LaNi2AsN (Cmcm), neutral Ni vacancy, Ni-rich by r2SCAN => defect formation energy without geometry optimisation 1.12 eV, ΔM<sub>tot</sub> 0.0 μ_B
Gd(SO<sub>4</sub>)(OH) (No. 14), (10-2)-oriented surface, top layer O, then O and H, from the bulk band edges by r2SCAN => CBM depth below vacuum 3.2 eV
SrHg<sub>2</sub>O<sub>2</sub>Cl<sub>2</sub> (No. 14), Hg<sub>Sr</sub> defect by DD-RSH-CAM (remark: further charges may be stable) => ε(2+/0) − E<sub>v</sub> 1.09 eV, E<sub>c</sub> − ε(2+/0) 3.18 eV
gallium(II) selenide (GaSe) (No. 12), Sb<sub>Se</sub> defect, Wyckoff position 4i (0.34, 0, 0.32), at the chemical potential limit that most favours the defect by r2SCAN+rVV10 with HSE06 band edges (remark: further charges may be stable) => formation energy at the VBM for charge state 0 1.15 eV, formation energy at the VBM for charge state -1 1.69 eV